Simulation summary

crystal	space group	case	theory	remark	result
HfO2/SiO2 on Si(001) (model 2)	-	model's 15 Hf atoms bonded to seven O in the amorphous HfO2 in a stack	PBEsol on HSE06 geometries	atoms' shifts narrowly missed their lab check; one small model of the interface; the frozen core made Hf's shifts 21% too large in test molecules	average initial-state binding-energy shift ΔEB of the Hf 4f level from its mean in the interior of the amorphous HfO2 0.26 eV; minimum initial-state ΔBE(Hf 4f) vs. mean line in the a-HfO2 interior -0.21 eV; maximum initial-state Hf 4f binding energy minus the corresponding average inside the amorphous HfO2 0.87 eV
OH-terminated amorphous Ta2O5 (4.7 OH nm⁻²)	-	reaction C4H10O3P* + H2O → BuPO3H2 + OH* at a full inhibitor layer of butylphosphonic acid (bound by BuPO3H2 + OH* → PC4H10O3* + H2O; 4.7 per nm²), 1.27 nm² cell, gas at 10 Pa	transition-state theory on optB88-vdW//r2SCAN+rVV10	r2SCAN+rVV10 missed its lab check on layers' densities and losses; a higher saddle may lie on the way; no saddle was found; one patch of a glass that a learned potential made; the barrier from the intact adsorbed state is unknown; the loss may only thin the layer; the reference surface relaxed to a lower form; the slab has a lower form	log10 of the site-normalized net reaction rate in s⁻¹ at 150 °C, with competing channels neglected -8.1; log10 of the site-normalized net reaction rate in s⁻¹ at 250 °C, with competing channels neglected -4.7; log10 of the site-normalized net reaction rate in s⁻¹ at 350 °C, with competing channels neglected -2.4; log10 of the site-normalized net reaction rate in s⁻¹ at 450 °C, with competing channels neglected -0.8
the gas-phase oxidative addition PtCl2(CO) + HI → PtHCl2I(CO)	-	-	ωB97X-D3(BJ)	a species has a lower, rearranged form	r(I···H) in the product (cleaved bond) 2.79 Å; MBO(I···H) for the cleaved bond in the product 0.12; newly formed Pt–I bond distance in the product 2.53 Å; product Mayer bond order for the newly created Pt–I bond 0.88; newly formed Pt–H bond distance in the product 1.51 Å; product Mayer bond order for the newly created Pt–H bond 0.88
Cu	Fm-3m, no. 225	free-standing (110) slab, 0.76 nm thick,, 6 atomic layers, with 5.5 F atoms/nm² adsorbed in an ordered layer on the top face	PBEsol on rescaled r2SCAN geometries	-	N(EF) per atom of the conductor 0.367 states/(eV atom)
the aqueous cleavage of the Si-O bond of Si(OH)-O at a corner of the cube Si8O12, whose other corners bear H (a cluster model of SiO2) by F⁻	-	3 further explicit waters, etchant at 1 mol/L, associative path	ωB97M-V/SMD//B3LYP-D4	this method missed its lab check	electronic energy ΔE of the prereaction complex referenced to the free reactants -93.5 kJ mol⁻¹; electronic energy of TS1 (Si–F bond formation) relative to the isolated reactants 40.5 kJ mol⁻¹; electronic energy ΔE of the addition intermediate referenced to the free reactants -83.5 kJ mol⁻¹; relative electronic energy of TS2 (Si-O scission, separated reactants as zero) -17.5 kJ mol⁻¹; electronic energy of the post-reaction complex with respect to the separated reactants -45.2 kJ mol⁻¹
beta-Ga2O3	C2/m	La on Ga's site, octahedral Ga site, neutral, 1e20 defects/cm³	PBEsol (partly with r2SCAN force constants) + T-matrix and Boltzmann transport	the same calculation in r2SCAN missed its lab check	mean defect-induced phonon scattering rate at 1.5 THz 77 ns⁻¹; mean defect-induced phonon scattering rate at 2 THz 46 ns⁻¹; mean defect-induced phonon scattering rate at 3 THz 110 ns⁻¹; mean defect-induced phonon scattering rate at 4 THz 79 ns⁻¹; mean defect-induced phonon scattering rate at 6 THz 84 ns⁻¹
the reaction CH2C(O)CC(C)O* → CH2C(C)O* + CCO* on Mo(110)	-	-	optB88-vdW//rev-vdW-DF2	the same calculation in rev-vdW-DF2 missed its lab check	energy barrier for the surface reaction from the adsorbed initial state 0.59 eV
Si	-	substitutional Tl impurity, net spin 1 μB at charge 0 and 0 μB at charge -1	DD-r2SCAN	-	ΔQ (0/-1) 1.57 amu^½ Å; largest single-atom relaxation between charge states 0 and -1 0.09 Å
wet-etch reaction in which aqueous F⁻ breaks the Si-Si bond of silicon modeled as a Si(OH)3-SiH3 cluster	-	2 further explicit waters, etchant at 1 mol/L, associative path	ωB97M-V/SMD//B3LYP-D4	this method missed its lab check; B3LYP-D4 and ωB97M-V disagree, so the saddle may be misplaced	electronic part (gas phase) of the Gibbs activation barrier at 25 °C 31.0 kJ mol⁻¹; implicit solvation contribution to the free energy barrier at 25 °C 7.5 kJ mol⁻¹; zero-point component ΔE_ZPE of the Gibbs activation energy at 25 °C -3.6 kJ mol⁻¹; thermal correction to ΔH‡ at 25 °C (ZPE not included) 0.6 kJ mol⁻¹; activation entropy term −TΔS‡ at 25 °C -0.4 kJ mol⁻¹
amorphous indium gallium oxide with an atomic In:Ga ratio of 1:1	-	O atom (bonded to 3 In and 1 Ga; 3.65 Å from the defect) at interstitial H (charge -1; as H on metal; nearest metals Ga at 1.7 Å, In at 2.0 Å, Ga at 2.7 Å, In at 3.3 Å and In at 3.3 Å)	HSE06 on r2SCAN geometries	such values missed their lab check; a learned potential made the glass; usually not the lowest form at this charge	electric quadrupole coupling constant C_Q of the O-17 nucleus -3.23 MHz
OH-terminated amorphous SiO2 (4.1 OH nm⁻²)	-	full inhibitor layer of dichlorodimethylsilane (bound by SiMe2Cl2 + H* → SiC2H6Cl* + HCl), 1.45 nm² cell, 2.8 molecules per nm²	r2SCAN+rVV10	this method missed its lab check on layers' densities and losses; one patch of a glass that a learned potential made; the slab has a lower form; this layer may not form	average reaction energy per molecule -0.35 eV; ΔE_rxn for re-adsorbing the most weakly bound molecule -0.29 eV
amorphous InGaZnO4 of low density (5.24 g/cm³)	-	O atom (bonded to 2 Ga and 1 Zn; 3.52 Å from the defect) at interstitial H (charge +1; as a hydroxyl; nearest metals Ga at 2.4 Å, Ga at 2.5 Å, Ga at 2.5 Å, Ga at 2.6 Å and Zn at 2.8 Å)	r2SCAN	not checked against measurements; a learned potential made the glass; without the cell's charged background, about 0.2 eV higher per unit of positive charge; with the core hole its sign may differ	initial-state O 1s core-level binding energy shift relative to the O average in the defect-free film 0.32 eV; O 1s binding energy shift in the initial-state approximation, relative to the same atom without the defect 0.20 eV